{"compound": "α-cristobalite SiO₂(101) surface with 4.9 single silanols/nm²", "system": "etch step (*O)SiF(CH3)2 + HF(g) + H2O(g) → *OH + H2O(g) + SiF2(CH3)2(g) (HF breaking the last Si-O back bond, with H2O as the proton's relay), periodic slab with a lateral area of 1.63 nm²", "method": "r2SCAN+rVV10", "length of the newly formed O–H bond in the product [Å]": 0.96}